Relaxed structures from a DFT study of the aqueous cleavage of the Si-Si bond of SiF3-SiH2PH2 (a cluster model of phosphorus-doped silicon) by HF; 3 further explicit waters

They can include metastable forms and fragments. Learned potentials proposed many of the starting structures.

The reactants' complex (4 F, 11 H, 3 O, 1 P and 2 Si atoms, singlet), relaxed in B3LYP-D4 in a continuum of water:
21
pbc="F F F"
F 0.019 1.674 -2.122
Si -0.265 1.901 -0.557
F -1.448 0.901 -0.131
F -1.053 3.318 -0.575
Si 1.532 2.134 0.902
P 1.057 1.243 2.931
F -1.989 -3.033 -0.91
O -0.812 -1.602 -2.467
O 0.813 -0.515 -0.608
O -0.233 -2.311 1.138
H 2.742 1.511 0.321
H 1.766 3.589 1.086
H -0.175 1.942 3.061
H 0.47 0.057 2.419
H -1.384 -0.909 -2.835
H -0.943 -2.634 0.546
H -1.531 -2.427 -1.592
H -0.695 -1.908 1.889
H 1.762 -0.666 -0.732
H -0.159 -1.132 -1.881
H 0.526 -1.134 0.115

The products' complex (4 F, 11 H, 3 O, 1 P and 2 Si atoms, singlet), relaxed in B3LYP-D4 in a continuum of water:
21
pbc="F F F"
F 0.417 1.278 -2.691
Si -1.03 0.792 -2.118
F -0.83 1.824 -0.785
F -1.219 -0.236 -3.44
Si 2.58 -0.966 -0.252
P 1.78 -1.377 1.831
F -2.329 1.661 -2.587
O -1.612 1.941 1.821
O -1.19 -0.496 -1.057
O -1.349 -0.548 1.484
H 1.806 -1.794 -1.207
H 4.025 -1.277 -0.383
H 2.321 -2.677 1.989
H 2.787 -0.686 2.552
H 2.355 0.47 -0.537
H -1.485 0.453 1.738
H -2.525 2.23 1.982
H -0.445 -0.82 1.799
H -1.331 -1.361 -1.473
H -1.431 2.144 0.879
H -1.296 -0.554 0.454

An intermediate (4 F, 11 H, 3 O, 1 P and 2 Si atoms, singlet), relaxed in B3LYP-D4 in a continuum of water:
21
pbc="F F F"
F 3.158 -1.078 1.582
Si 1.854 -0.215 1.091
F 0.56 -0.395 2.109
F 2.368 1.128 2
Si 1.757 1.106 -0.847
P -0.287 2.115 -0.841
F 1.298 -1.607 0.213
O -2.171 -0.859 1.841
O -0.691 -2.136 -1.525
O -2.324 -0.421 -0.654
H 1.804 0.31 -2.101
H 2.846 2.117 -0.888
H -0.045 3.099 -1.832
H -0.075 2.953 0.282
H 0.09 -1.986 -0.946
H -2.661 -0.223 2.386
H -1.226 -0.701 2.04
H -1.676 -1.134 -1.064
H -0.388 -1.95 -2.427
H -1.875 0.456 -0.793
H -2.315 -0.58 0.374

The products' complex (4 F, 11 H, 3 O, 1 P and 2 Si atoms, singlet), relaxed in B3LYP-D4 in a continuum of water:
21
pbc="F F F"
F -2.627 -2.772 0.287
Si -1.842 -1.476 0.943
F -3.135 -0.521 0.764
F -1.474 -2.293 2.288
Si 0.052 1.253 -2.02
P 0.608 3.003 -3.355
F -0.721 -1.451 -0.229
O 1.367 -0.265 2.404
O -1.032 -0.039 1.753
O 2.179 -1.663 0.246
H 1.285 0.471 -1.754
H -0.919 0.406 -2.756
H -0.632 3.679 -3.197
H 1.273 3.732 -2.332
H 1.32 -1.683 -0.209
H 1.48 -0.805 3.202
H 1.767 -0.79 1.658
H 2.757 -1.155 -0.345
H -0.549 1.673 -0.728
H -0.022 -0.131 2.06
H -1.134 0.827 1.32

An intermediate (4 F, 11 H, 3 O, 1 P and 2 Si atoms, singlet), relaxed in B3LYP-D4 in a continuum of water:
21
pbc="F F F"
F -2.051 0.074 -2.344
Si -1.211 0.593 -0.97
F -0.762 1.068 0.594
F -1.417 2.214 -1.422
Si 0.969 0.359 -1.861
P 2.496 0.819 -0.227
F -1.272 -1.061 -0.378
O 1.876 -1.233 2.281
O -3.075 0.707 -0.189
O -0.465 -1.91 1.862
H 1.247 1.221 -3.05
H 1.31 -1.032 -2.284
H 3.673 0.978 -1.003
H 2.213 2.201 -0.083
H 0.557 -1.611 2.039
H -0.785 -1.53 0.98
H 2.172 -0.607 1.573
H -1.025 -1.536 2.567
H -3.763 0.932 -0.839
H 2.473 -1.997 2.221
H -3.159 1.354 0.533
